DFT results

compound & space group & method & result \\
\hline
Ag1 Cr1 Te2 & R3m & r²SCAN+rVV10 shifted to the HSE06 gap & n$_∞$ 3.66; optical dielectric constant 13.4; n at 589 nm 3.94; optical anisotropy Δn in the long-wavelength limit 0.070; birefringence at 589 nm 0.480; direct absorption onset at α = 1 μm⁻¹ 1.17 eV \\
Ca3 Fe2 O12 Re2 & P1 & r²SCAN+U shifted to the HSE06 gap & n$_∞$ 2.86; optical dielectric constant 8.17; n at 589 nm 2.11; optical anisotropy Δn in the long-wavelength limit 0.294; birefringence at 589 nm 0.470; direct absorption onset at α = 1 μm⁻¹ 1.09 eV \\
La3 O7 Sb1 & Cmcm & r²SCAN shifted to the HSE06 gap & n$_∞$ 1.98; optical dielectric constant 3.92; n at 589 nm 2.01; optical anisotropy Δn in the long-wavelength limit 0.023; birefringence at 589 nm 0.025; constringence 41 \\
Cs4 Cu1 K1 O2 S1 & P4/mmm & r²SCAN+rVV10 shifted to the HSE06 gap & n$_∞$ 1.81; optical dielectric constant 3.29; n at 589 nm 1.88; optical anisotropy Δn in the long-wavelength limit 0.003; birefringence at 589 nm 0.011; direct absorption onset at α = 1 μm⁻¹ 2.85 eV \\
Li2TlAlO4 & I-42m & r²SCAN shifted to the HSE06 gap & n$_∞$ 1.91; optical dielectric constant 3.64; n at 589 nm 1.98; optical anisotropy Δn in the long-wavelength limit 0.061; birefringence at 589 nm 0.059; constringence 15 \\
As1 Br6 Cd1 K1 & P312 & r²SCAN+rVV10 shifted to the HSE06 gap & n$_∞$ 2.08; optical dielectric constant 4.33; n at 589 nm 2.19; optical anisotropy Δn in the long-wavelength limit 0.031; birefringence at 589 nm 0.043; constringence 12 \\
O9 Sr2 V3 & P2$_1$/c & r²SCAN+U shifted to the HSE06 gap & n$_∞$ 2.02; optical dielectric constant 4.09; n at 589 nm 2.08; optical anisotropy Δn in the long-wavelength limit 0.036; birefringence at 589 nm 0.041; constringence 26 \\
Co1 Fr3 O3 & P2$_1$/m & r²SCAN+U+rVV10 shifted to the HSE06 gap & n$_∞$ 1.88; optical dielectric constant 3.55; n at 589 nm 1.94; optical anisotropy Δn in the long-wavelength limit 0.151; birefringence at 589 nm 0.186; constringence 20 \\
C14H9ClN2O2 & P21 & r²SCAN+rVV10 shifted to the HSE06 gap & n$_∞$ 1.86; optical dielectric constant 3.47; n at 589 nm 1.94; optical anisotropy Δn in the long-wavelength limit 0.113; birefringence at 589 nm 0.122; constringence 15 \\
Ag1 Cu1 Ga2 O4 & P-6m2 & r²SCAN shifted to the HSE06 gap & n$_∞$ 2.16; optical dielectric constant 4.68; n at 589 nm 2.24; optical anisotropy Δn in the long-wavelength limit 0.142; birefringence at 589 nm 0.174; direct absorption onset at α = 1 μm⁻¹ 3.95 eV \\
SnCl4·8H2O & C2/c & r²SCAN+rVV10 shifted to the HSE06 gap & n$_∞$ 1.59; optical dielectric constant 2.52; n at 589 nm 1.60; optical anisotropy Δn in the long-wavelength limit 0.029; birefringence at 589 nm 0.031; constringence 47 \\
cubic ZrV$_2$O$_7$ & Pa-3 & r²SCAN shifted to the HSE06 gap & n$_∞$ 1.95; optical dielectric constant 3.80; n at 589 nm 2.02; constringence 17; direct absorption onset at α = 1 μm⁻¹ 4.16 eV; computed absorption threshold measured from the band-gap energy 0.11 eV \\
huntite-type erbium ferroborate & R32 & r²SCAN+U shifted to the HSE06 gap & n$_∞$ 1.92; optical dielectric constant 3.67; n at 589 nm 1.97; optical anisotropy Δn in the long-wavelength limit 0.075; birefringence at 589 nm 0.082; constringence 23 \\
Cl4 Tl1 U1 & C2/c & r²SCAN+U shifted to the HSE06 gap & n$_∞$ 2.68; optical dielectric constant 7.21; optical anisotropy Δn in the long-wavelength limit 1.846; birefringence at 589 nm 0.995; direct absorption onset at α = 1 μm⁻¹ 0.84 eV; computed absorption threshold measured from the band-gap energy 0.01 eV \\
Tl4CrI6 & P4/mnc & r²SCAN+U+rVV10 shifted to the HSE06 gap & n$_∞$ 2.35; optical dielectric constant 5.54; n at 589 nm 2.49; optical anisotropy Δn in the long-wavelength limit 0.001; birefringence at 589 nm 0.005; direct absorption onset at α = 1 μm⁻¹ 3.16 eV \\
KBiSnI6 & P312 & r²SCAN+rVV10 shifted to the HSE06 gap & n$_∞$ 2.33; optical dielectric constant 5.42; n at 589 nm 2.54; optical anisotropy Δn in the long-wavelength limit 0.030; birefringence at 589 nm 0.058; direct absorption onset at α = 1 μm⁻¹ 2.76 eV \\
Cd1 F8 Li2 Pb1 & Cmmm & r²SCAN shifted to the HSE06 gap & n$_∞$ 1.54; optical dielectric constant 2.38; n at 589 nm 1.56; optical anisotropy Δn in the long-wavelength limit 0.068; birefringence at 589 nm 0.073; constringence 40 \\
Br1 F1 O1 Ra2 & P3m1 & r²SCAN+rVV10 shifted to the HSE06 gap & n$_∞$ 1.78; optical dielectric constant 3.15; n at 589 nm 1.81; optical anisotropy Δn in the long-wavelength limit 0.027; birefringence at 589 nm 0.028; constringence 35 \\
O4 Ti1 W1 & Cmmm & r²SCAN+U shifted to the HSE06 gap & n$_∞$ 2.90; optical dielectric constant 8.44; n at 589 nm 2.30; optical anisotropy Δn in the long-wavelength limit 0.604; birefringence at 589 nm 1.079; direct absorption onset at α = 1 μm⁻¹ 0.71 eV \\
In2 Ni1 O6 Ti1 & R3 & r²SCAN+U shifted to the HSE06 gap & n$_∞$ 2.14; optical dielectric constant 4.58; n at 589 nm 2.21; optical anisotropy Δn in the long-wavelength limit 0.063; birefringence at 589 nm 0.070; constringence 23 \\
Bi10 Ca2 O17 & P1 & r²SCAN+rVV10 shifted to the HSE06 gap & n$_∞$ 2.30; optical dielectric constant 5.30; n at 589 nm 2.41; optical anisotropy Δn in the long-wavelength limit 0.117; birefringence at 589 nm 0.144; constringence 16 \\
Mg3 Ni3 O8 Pt1 & R-3m & r²SCAN+U shifted to the HSE06 gap & n$_∞$ 2.01; optical dielectric constant 4.04; n at 589 nm 2.05; optical anisotropy Δn in the long-wavelength limit 0.018; birefringence at 589 nm 0.018; constringence 33 \\
Ag1 Au1 Cs2 H6 & I4/mmm & r²SCAN shifted to the HSE06 gap & n$_∞$ 1.99; optical dielectric constant 3.98; n at 589 nm 2.11; optical anisotropy Δn in the long-wavelength limit 0.180; birefringence at 589 nm 0.249; constringence 10 \\
Cs1 F6 Tl1 Zn1 & Imma & r²SCAN shifted to the HSE06 gap & n$_∞$ 1.53; optical dielectric constant 2.33; n at 589 nm 1.54; optical anisotropy Δn in the long-wavelength limit 0.037; birefringence at 589 nm 0.040; constringence 43 \\
Ge1 Sr3 Te4 & Pmn2$_1$ & r²SCAN+rVV10 shifted to the HSE06 gap & n$_∞$ 2.64; optical dielectric constant 6.99; n at 589 nm 3.02; optical anisotropy Δn in the long-wavelength limit 0.097; birefringence at 589 nm 0.079; direct absorption onset at α = 1 μm⁻¹ 2.33 eV \\
As1 B1 O5 Pb1 & P3$_1$ & r²SCAN shifted to the HSE06 gap with spin–orbit coupling & n$_∞$ 1.92; optical dielectric constant 3.69; n at 589 nm 1.96; optical anisotropy Δn in the long-wavelength limit 0.038; birefringence at 589 nm 0.040; constringence 33 \\
Li2PdH4 & I4/mmm & r²SCAN shifted to the HSE06 gap & n$_∞$ 2.09; optical dielectric constant 4.36; n at 589 nm 2.19; optical anisotropy Δn in the long-wavelength limit 0.040; birefringence at 589 nm 0.008; direct absorption onset at α = 1 μm⁻¹ 3.37 eV \\
Ba2 F11 Mn2 Rb1 & I4/mmm & r²SCAN+U shifted to the HSE06 gap & n$_∞$ 1.50; optical dielectric constant 2.25; n at 589 nm 1.51; optical anisotropy Δn in the long-wavelength limit 0.048; birefringence at 589 nm 0.051; constringence 55 \\
Ag1 O3 Rb3 & P-1 & r²SCAN shifted to the HSE06 gap & n$_∞$ 1.96; optical dielectric constant 3.84; n at 589 nm 2.09; optical anisotropy Δn in the long-wavelength limit 0.432; birefringence at 589 nm 0.614; constringence 6.9 \\
Ba5 Pt1 Se4 & I4/mmm & r²SCAN+rVV10 shifted to the HSE06 gap & n$_∞$ 2.46; optical dielectric constant 6.07; n at 589 nm 2.82; optical anisotropy Δn in the long-wavelength limit 0.059; birefringence at 589 nm 0.124; direct absorption onset at α = 1 μm⁻¹ 1.88 eV \\
Ba2 Se3 & C2/m & r²SCAN+rVV10 shifted to the HSE06 gap & n$_∞$ 2.58; optical dielectric constant 6.64; n at 589 nm 2.99; optical anisotropy Δn in the long-wavelength limit 0.976; birefringence at 589 nm 1.674; direct absorption onset at α = 1 μm⁻¹ 2.34 eV \\
Ge2 S1 Se1 & R3m & r²SCAN+rVV10 shifted to the HSE06 gap & n$_∞$ 2.96; optical dielectric constant 8.79; n at 589 nm 3.42; optical anisotropy Δn in the long-wavelength limit 0.139; birefringence at 589 nm 0.023; direct absorption onset at α = 1 μm⁻¹ 1.79 eV \\